Computed values

a film of P4/mmm BaNb7O9(001) on P4_2/mnm TiO2(100) was studied in r2SCAN+rVV10, where its d_min (film–substrate) equals 2.73 angstrom and its potential step due to the interface dipole equals -4.13 eV.
Within r2SCAN+rVV10, a film of C2/m TaTe2(20-1) on Fd-3m MgAl2O4(111) is found to have a d_min (film–substrate) of 2.64 angstrom and a potential step due to the interface dipole of 1.25 eV.
Within r2SCAN+rVV10, a film of I4/mmm NbGa3(112) on P4/nmm WO3(001), lattice match 2 is found to have a d_min (film–substrate) of 1.99 angstrom and a potential step due to the interface dipole of -2.10 eV.
Within r2SCAN+rVV10, a film of I4/mmm TiAl3(001) on Cmcm Gd3NbO7(010) is found to have a d_min (film–substrate) of 1.79 angstrom and a potential step due to the interface dipole of 0.468 eV.
Within r2SCAN+rVV10, a film of Fm-3m Ag(100) on Pnma Mg2SiO4(100) is found to have a d_min (film–substrate) of 2.45 angstrom and a potential step due to the interface dipole of 1.15 eV.
P-6m2 WN(10-10) on Pnma CaZrO3(010), fit 2 was studied in r2SCAN+rVV10, where its d_min (film–substrate) equals 2.18 angstrom and its potential step due to the interface dipole equals 2.16 eV.
a film of Cmcm NiB(010) on Fm-3m CaO(100) was studied in r2SCAN+rVV10, where its d_min (film–substrate) equals 2.05 angstrom and its potential step due to the interface dipole equals 2.39 eV.
a film of R3m NiS(02-21) on P4_2/mnm ZnF2(110) was studied in r2SCAN+rVV10, where its d_min (film–substrate) equals 1.98 angstrom and its potential step due to the interface dipole equals -0.355 eV.
Within r2SCAN+rVV10, Im-3m K(100) on P212121 GeF2(100) is found to have a d_min (film–substrate) of 2.54 angstrom and a potential step due to the interface dipole of -0.741 eV.
Within r2SCAN+rVV10, a film of Pbca HfO2(010) on P4_12_12 SiO2(001), lattice match 2 is found to have a d_min (film–substrate) of 1.64 angstrom and a potential step due to the interface dipole of -1.53 eV.
a film of P4_2/nmc HfO2(100) on Fd-3m Si(100), lattice match 2 was studied in r2SCAN+rVV10, where its d_min (film–substrate) equals 1.70 angstrom and its potential step due to the interface dipole equals -2.31 eV.
a film of Fm-3m ScS(100) on Fm-3m NaF(100) was studied in r2SCAN+rVV10, where its d_min (film–substrate) equals 2.98 angstrom and its potential step due to the interface dipole equals 0.668 eV.
Within r2SCAN+rVV10, a film of I4_1md NbAs(101) on Fm-3m BaS(100), lattice match 2 is found to have a d_min (film–substrate) of 2.52 angstrom and a potential step due to the interface dipole of 2.47 eV.
Within r2SCAN+rVV10, Pm-3m PbTiO3(100) on F-43m AlSb(100) is found to have a d_min (film–substrate) of 1.83 angstrom.
a film of Fm-3m NaI(100) on Fd-3m Si(100), lattice match 4 was studied in r2SCAN+rVV10, where its d_min (film–substrate) equals 2.79 angstrom and its potential step due to the interface dipole equals -1.33 eV.
a film of P4_2/mnm IrO2(100) on Pmn2_1 Ag3PS4(100) was studied in r2SCAN+rVV10, where its d_min (film–substrate) equals 1.67 angstrom and its potential step due to the interface dipole equals 1.60 eV.
Within r2SCAN+rVV10, a film of Fd-3m HfW2(110) on P6_3mc AlN(11-20) is found to have a d_min (film–substrate) of 2.02 angstrom and a potential step due to the interface dipole of 0.535 eV.
a film of R-3c Zr3O(0001) on P-3m1 MgBr2(0001) was studied in r2SCAN+rVV10, where its d_min (film–substrate) equals 3.26 angstrom and its potential step due to the interface dipole equals 1.23 eV.
Within r2SCAN+rVV10, a film of Im-3m Fe(110) on Imma MgB7(010) is found to have a d_min (film–substrate) of 2.28 angstrom and a potential step due to the interface dipole of 1.31 eV.
Within r2SCAN+rVV10, P63/mmc PdTe(0001) on Fm-3m Rh(111) is found to have a d_min (film–substrate) of 2.51 angstrom.
Within r2SCAN+rVV10, a film of P-3m1 SnSe2(0001) on Fd-3m Si(111) is found to have a d_min (film–substrate) of 2.30 angstrom.
Within r2SCAN+rVV10, a film of R-3m PdCoO2(0001) on R-3m Ba3Nb2O8(0001) is found to have a d_min (film–substrate) of 2.14 angstrom and a potential step due to the interface dipole of 3.41 eV.
a film of Fm-3m Pt(100) on Pbcn MgTe2O5(110) was studied in r2SCAN+rVV10, where its d_min (film–substrate) equals 2.08 angstrom and its potential step due to the interface dipole equals -0.0187 eV.
Within r2SCAN+rVV10, P-3m1 ZrTe2(0001) on I4122 CdAs2(100) is found to have a d_min (film–substrate) of 2.92 angstrom and a potential step due to the interface dipole of 0.274 eV.
a film of Fm-3m Ag(100) on Fm-3m NdN(100) was studied in r2SCAN+rVV10, where its d_min (film–substrate) equals 2.41 angstrom and its potential step due to the interface dipole equals 1.53 eV.
P63/mmc Tl(10-10) on P-4m2 Si3Ge(210) [diamond structure (310)] was studied in r2SCAN+rVV10, where its d_min (film–substrate) equals 2.78 angstrom and its potential step due to the interface dipole equals -1.24 eV.
Within r2SCAN+rVV10, a film of Fm-3m Ag(111) on Pmn2_1 Cu3PSe4(010) is found to have a d_min (film–substrate) of 2.59 angstrom and a potential step due to the interface dipole of 0.0252 eV.
Fddd TiSi2(111) on P63/m Si3N4(10-10) was studied in r2SCAN+rVV10, where its d_min (film–substrate) equals 1.80 angstrom and its potential step due to the interface dipole equals -0.601 eV.
Within r2SCAN+rVV10, a film of Cmcm YGe(001) on Cmcm InPO4(011) is found to have a d_min (film–substrate) of 2.16 angstrom and a potential step due to the interface dipole of -2.20 eV.
Within r2SCAN+rVV10, a film of Cmcm LaRh(010) on F-43m BN(110), lattice match 2 is found to have a d_min (film–substrate) of 2.17 angstrom and a potential step due to the interface dipole of -1.61 eV.
a film of R-3m RbDyS2(11-20) on Fd-3m Si(111), lattice match 2 was studied in r2SCAN+rVV10, where its d_min (film–substrate) equals 2.24 angstrom.
a film of F-43m ZnS(110) on P3_221 SiO2(10-10) was studied in r2SCAN+rVV10, where its d_min (film–substrate) equals 1.88 angstrom.